ScAl18N17 (P3m1)
functional: r²SCAN
net magnetic moment μ: 0.00 μB/atom